Computed values

r2SCAN meta-GGA predicts that an O atom (bonded to 2 In, 1 Ga and 1 Zn; to 2 In and 1 Ga without the defect; 2.05 Å from the defect) at an O vacancy (charge 0; the missing O was bonded to 2 In and 1 Zn; nearest metals In at 1.8 Å, In at 1.9 Å, Zn at 2.0 Å, Ga at 3.0 Å and Zn at 3.4 Å) in amorphous InGaZnO₄ generated with a cooling rate of 3 K/ps (remark: such values missed their lab check; a learned potential made the glass) has a ¹⁷O quadrupole coupling constant (C_Q) of 2.82 MHz and an EFG asymmetry parameter η of 0.71.
LAK on r2SCAN geometries gives an O atom (bonded to 1 In, 1 Ga and 1 Zn at 1.87 to 2.05 Å) in amorphous InGaZnO_x (In/Ga/Zn molar ratio 1/3/2) (quenched sample no. 7, free of defects) (remark: such values missed their lab check; a learned potential made the glass) a ¹⁷O quadrupole coupling constant (C_Q) of 3.27 MHz.